Sn5PbSe8 (C2/m) was studied in rVV10, where its E_f equals -0.39 eV/atom.
B on the Zn site (4-fold site) in Zn2HfO4 (Imma) (1 in every 8 substituted) was studied in hybrid DFT (HSE06), where its calculated largest energy gap near the Fermi level equals 2.766 eV and its calculated ε(lowest unoccupied) − ε(highest occupied) equals 0.000 eV.
Within r2SCAN+D3(BJ), a sheet of PtV2Se6 (C2/m) (1 layer) is found to have a cleaving energy of 0.47 J/m^2.
Neutral interstitial As in Ag3AsO4 (P-1) (32-atom cell, μ_i = μ_i(pure element)) was studied in DFT (LDA) (remark: doubtful: it includes the strain energy of another functional's geometry), where its defect formation energy equals 0.93 eV.